First-principles data

Formula  Space group  Theory  net magnetic moment μ [μB per atom]
KEuSi2O6  No. 123  r2SCAN  0.00
K2ZnI4  P21/m  PBE  0.00